Computed values

compound & symmetry & theory & result \\
\hline
elpasolite Cs$_2$KGaF$_6$ & - & DFT-r2SCAN & electronic dielectric constant 2.22; min. optical phonon freq. (Γ point) 69 cm-1; highest zone-centre vibrational frequency including the LO shift 523 cm-1 \\
NiZrS2 & P3m1 & DFT-r2SCAN & enthalpy of formation -1.38 eV atom⁻¹ \\